Formula; Case; Theory; Remark; Result
gas-phase ligand-exchange TS for MoO2F2 + Si2H6 → MoH(O)2F + SiH3SiH2F; reaction path with 2S+1 = 1; ωB97X-D3(BJ); -; "absolute frequency of the imaginary mode 180 cm^-1; length of the extra molybdenum-silicon bond connecting the two reaction partners 3.05 Å; Mo-Si Mayer bond order (extra bond between the reactants) 0.20; sum of Hirshfeld charges on the atoms of the first reactant -0.07 e"
transition state for the gas-phase silylation reaction RhCl(PF3)2 + SiH4 → Rh(SiH3)(PF3)2 + HCl; reaction path with 2S+1 = 1; ωB97X-D3(BJ); -; "absolute frequency of the imaginary mode 492 cm^-1; length of the extra rhodium-hydrogen bond connecting the two reaction partners 1.79 Å; Rh-H Mayer bond order (extra bond between the reactants) 0.22; length of the extra phosphorus-silicon bond connecting the two reaction partners 2.98 Å; P-Si Mayer bond order (extra bond between the reactants) 0.18; sum of Hirshfeld charges on the atoms of the first reactant 0.02 e"
transition state for SiCl(CH3)3 + Si(CH3)(OSiH3)3 → Si(CH3)4 + SiCl(OSiH3)3 in the gas phase; "singlet path, step 1 of 2; second reactant: a molecular model of a methyl; surface modeled: a low-k organosilicate"; ωB97X-D3(BJ); another of the model's groups binds in the highest saddle, which may lie too low; "absolute frequency of the imaginary mode 184 cm^-1; length of the extra silicon-hydrogen bond connecting the two reaction partners 1.88 Å; Si-H Mayer bond order (extra bond between the reactants) 0.19; length of the extra chlorine-hydrogen bond connecting the two reaction partners 2.02 Å; Cl-H Mayer bond order (extra bond between the reactants) 0.17; sum of Hirshfeld charges on the atoms of the first reactant -0.01 e"
the transition state of the gas-phase abstraction Ta(CH3)3Cl2 + SiH3 → Ta(CH3)3Cl + SiH3Cl; doublet path; ωB97X-D3(BJ); -; "absolute frequency of the imaginary mode 99 cm^-1; length of the extra tantalum-silicon bond connecting the two reaction partners 3.13 Å; Ta-Si Mayer bond order (extra bond between the reactants) 0.17; sum of Hirshfeld charges on the atoms of the first reactant -0.18 e; integrated spin density on the atoms of reactant 1 0.92"
transition state of the gas-phase abstraction Ru(cymene)(tmm) + OH → Ru(cyclo[C(CH(CH2)(CH3))CHCHC(CH3)CHCH])(tmm) + H2O; "doublet path; cymene: p-cymene, tmm: trimethylenemethane"; ωB97X-D3(BJ); -; "absolute frequency of the imaginary mode 1043 cm^-1; sum of Hirshfeld charges on the atoms of the first reactant 0.14 e; integrated spin density on the atoms of reactant 1 0.40"
the transition state of the gas-phase protolysis RhCp(CO)2 + HI → RhI(CO)2 + CpH; singlet path; ωB97X-D3(BJ); -; "absolute frequency of the imaginary mode 1202 cm^-1; sum of Hirshfeld charges on the atoms of the first reactant 0.42 e"
activated complex in the gas-phase protolytic reaction between WOCl4 and H2O2 that yields WO(OOH)Cl3 and HCl; reaction path with 2S+1 = 1; ωB97X-D3(BJ); -; "absolute frequency of the imaginary mode 795 cm^-1; sum of Hirshfeld charges on the atoms of the first reactant -0.01 e"
gas-phase addition TS for OsO4 + Si2H6 → OsO2(SiH3O)2; reaction path with 2S+1 = 1; ωB97X-D3(BJ); -; "absolute frequency of the imaginary mode 437 cm^-1; sum of Hirshfeld charges on the atoms of the first reactant -0.03 e"
TS(Rh(CH2CHCH2)(CO)2 + H2 → RhH2(CH2CHCH2)(CO)2, gas-phase oxidative addition); step 1 of 2 along the singlet reaction coordinate; ωB97X-D3(BJ); -; "absolute frequency of the imaginary mode 94 cm^-1; sum of Hirshfeld charges on the atoms of the first reactant 0.00 e"
transition state of the gas-phase reaction Hf(N(CH3)2)3Cp + Si(OH)(NH2)3 → Hf(OSi(NH2)3)(N(CH3)2)3 + CpH; "singlet path; second reactant: a molecular model of a silanol on nitride; surface modeled: silicon nitride"; ωB97X-D3(BJ); another of the model's groups binds in the highest saddle, which may lie too low; "absolute frequency of the imaginary mode 1365 cm^-1; length of the extra hafnium-nitrogen bond connecting the two reaction partners 2.49 Å; Hf-N Mayer bond order (extra bond between the reactants) 0.37; sum of Hirshfeld charges on the atoms of the first reactant -0.09 e"
transition state of the gas-phase silylation Ti(N(CH3)2)3Cp + Si2H6 → Ti(N(CH3)2)2(SiH3)Cp + SiH3N(CH3)2; reaction path with 2S+1 = 1; ωB97X-D3(BJ); -; "absolute frequency of the imaginary mode 173 cm^-1; length of the extra titanium-silicon bond connecting the two reaction partners 3.04 Å; Ti-Si Mayer bond order (extra bond between the reactants) 0.19; sum of Hirshfeld charges on the atoms of the first reactant 0.22 e"
activated complex in the gas-phase protolytic reaction between TiF4 and HI that yields TiF3I and HF; reaction path with 2S+1 = 1; ωB97X-D3(BJ); -; "absolute frequency of the imaginary mode 741 cm^-1; sum of Hirshfeld charges on the atoms of the first reactant -0.06 e"
the transition state of the gas-phase reaction Ru(tmm)(CO)2 + Si(OH)(CH3)(OSiH3)2 → RuH(OSi(CH3)(OSiH3)2)(tmm)(CO)2; "triplet path; second reactant: a molecular model of a silanol beside a methyl; surface modeled: a low-k organosilicate; tmm: trimethylenemethane"; ωB97X-D3(BJ); -; "absolute frequency of the imaginary mode 1244 cm^-1; sum of Hirshfeld charges on the atoms of the first reactant 0.26 e; integrated spin density on the atoms of reactant 1 1.72"
transition state of the gas-phase ligand exchange Pt(CH3)3Cp + BH3 → PtH(CH3)2Cp + BH2CH3; reaction path with 2S+1 = 1; ωB97X-D3(BJ); -; "absolute frequency of the imaginary mode 202 cm^-1; length of the extra hydrogen-boron bond connecting the two reaction partners 1.59 Å; H-B Mayer bond order (extra bond between the reactants) 0.20; sum of Hirshfeld charges on the atoms of the first reactant 0.17 e"
transition state of the gas-phase reaction MoH2Cp2 + C6H5OH → MoH(OC6H5)Cp2 + H2; "singlet path; second reactant: a molecular model of a phenolic hydroxyl; surface modeled: an oxidised carbon mask, or a resist"; ωB97X-D3(BJ); -; "absolute frequency of the imaginary mode 644 cm^-1; length of the extra molybdenum-hydrogen bond connecting the two reaction partners 2.39 Å; Mo-H Mayer bond order (extra bond between the reactants) 0.17; sum of Hirshfeld charges on the atoms of the first reactant 0.53 e"
abstraction saddle point of the gas-phase reaction TaCl5 + CH3 → TaCl4 + CH3Cl; doublet PES; ωB97X-D3(BJ); -; "absolute frequency of the imaginary mode 589 cm^-1; length of the extra tantalum-carbon bond connecting the two reaction partners 3.95 Å; Ta-C Mayer bond order (extra bond between the reactants) 0.17; sum of Hirshfeld charges on the atoms of the first reactant -0.09 e; integrated spin density on the atoms of reactant 1 0.42"